{"formula": "gaseous Cr(CO)5", "case": "name: pentacarbonylchromium", "xc": "ωB97X-D3(BJ)", "shortest centre–ligand Cr–C bond distance [Å]": 1.840, "longest Cr(center)–C(ligand) distance [Å]": 1.914, "min ∠C-Cr-C [deg]": 90, "largest angle subtended at Cr by two C atoms [deg]": 180}